Task: estimate the HSE06 hybrid DFT result for the (100) facet of NaAlI4 [I-4] (slab thickness = 7.1 Å).
Answer: E_vac − E_VBM 7.26 eV